r2SCAN on r2SCAN+rVV10 geometries predicts that a C atom (in C6H18N3Zr; bonded to 3 H and N; C-N 1.47 Å; one of 5 alike) of reacted Zr(NMe2)4 (split into C6H18N3Zr (on O and Zr) and C2H6N (on Zr)) on clean m-ZrO2(-111) (surface coverage 0.75 nm⁻²) (remark: other products may be lower) has a Bader effective charge of carbon in the ground state of 0.31 e, a Bader charge on core-ionised C, counting the hole's positive charge of -0.80 e, a gain in QTAIM electron population of the adsorbate due to the core hole (exaggerates the charge transfer) of 0.18 and a spread of the C 1s initial-state shifts across like atoms (highest minus lowest) of 0.37 eV.
BEEF-vdW on rescaled rev-vdW-DF2 geometries gives the Ni/Si-terminated NiSi(010) slab with B substituted for one of its top-layer Si atoms (crystal axes b, a, c in order of increasing length) (remark: the same calculation in rev-vdW-DF2 missed its lab check on pure metals; run without spin, though it may be magnetic) a reaction energy of B-for-Si substitution by BH3 gas, with 3/2 H2(g) and solid Si as by-products of -0.02 eV and an impurity segregation energy, E(this site) − E(same site type 5.0 Å deep) of -0.34 eV.
transition-state theory on optB88-vdW//r2SCAN+rVV10 gives the reaction [C2H3O2]* + HfCl4 → Cl* + [C2H3O2]HfCl3* at a full inhibitor layer of acetic acid (bound by AcOH → C2H3O2* + ½ H2; 7.6 per nm²) on bare Ru(0001) slab (1.57 nm² surface unit cell, gas-phase pressure of 10 Pa) (remark: not checked against measurements; a chelated product may be lower; a product has no bond to the surface, and might desorb; with estimated vibrations) a log kb (base 10, backward reaction, s⁻¹) at 250 °C of -5.9.
optB88-vdW//r2SCAN+rVV10 gives the reaction HfCl4 → HfCl3* + Cl* at a full inhibitor layer of benzenethiol (bound by PhSH → C6H5* + S* + ½ H2; 2.0 per nm²) on bare W(110) slab (1.48 nm² supercell) (remark: not checked against measurements) an ETS − E(separated reactants) of -0.99 eV, an ETS − EIS, with the adsorbed state as initial state (IS) of 0.24 eV, a TS energy on the inhibited surface relative to that on the uninhibited surface, each at its best site of 1.45 eV and an E(adsorbed products) − E(separated reactants) of -1.02 eV.